First-principles data

At the r2SCAN level, Y2ReC2 (Pnma) shows a formation energy of -0.55 eV per atom. According to PBE, K3Au3Bi2 (R-3m) has a formation energy of -0.38 eV per atom.